{"compound": "TiF2/γ-TiAl(110) (Al-terminated)", "method": "rev-vdW-DF2", "shortest bond between an Ti atom of the adsorbate and an Ti atom of the surface [Å]": 2.57, "shortest Ti–Al bond length between adsorbate and surface [Å]": 2.79, "shortest F–Al bond length between adsorbate and surface [Å]": 1.92, "Ti-F bond length of the adsorbed species [Å]": 1.97}